Ba2SrCl6 (P-62m) by rSCAN (remark: doubtful: it includes the strain energy of another functional's geometry) -> BaCl2–SrCl2 mixing energy (P-62m endmembers as reference) -5.560 meV per atom